DFT results

HSE gives NiAgGaAl intermetallic (F-43m) a density of states within about 0.2 eV of the Fermi energy of 0.185 states/eV per atom and an average band velocity magnitude at E_F of 13.67 10⁵ m/s. HSE predicts that the tin gold indium antimonide SnAu2InSb2 (P-4m2) (remark: doubtful) has a density of states within about 0.2 eV of the Fermi energy of 0.406 states/eV per atom.